First-principles data

* interstitial hydrogen near the interface between nitrided SiO₂ and 4H-SiC(112̄0), 1.4 Å into the amorphous SiO2 from interface 1, bonded to 1 N at charge +1, bonded to 1 Si at charge -1: HISS (remark: one site in one model; one charge is only metastable; the H stays a proton, with its electrons on the stack's own atoms; its depth differs with its charge; the same calculation in HSE06 missed its lab check) (+1/0) charge transition level above the VBM of 4H-SiC 3.87 eV